First-principles data

- interface of InAs with In0.3125Ga0.6875As0.8125P0.1875 on a (001) InP substrate: HSE06+SOC E_c(second layer) - E_c(first layer) 0.287 eV, E_v(first layer) - E_v(second layer) 0.112 eV, theoretical energy gap of the first layer 0.319 eV, theoretical energy gap of the second layer 0.717 eV
- Fm-3m CaF2(111) on R-3m RbTmS2(0001): r2SCAN+rVV10 work of separation W_sep 0.205 J m-2, shortest film–substrate distance 3.09 Å, dipole-induced potential shift at the interface 0.439 eV
- BaMoO3 (100) [Pm-3m] on LaCuOSe (102) [P4/nmm]: r2SCAN+rVV10 (remark: this method failed a lab check: work of separation) work of separation W_sep 1.54 J m-2
- TiO2 (110) [P42/mnm] on InP (110) [F-43m]: r2SCAN+rVV10 work of separation W_sep 0.420 J m-2, shortest film–substrate distance 1.61 Å, dipole-induced potential shift at the interface 0.777 eV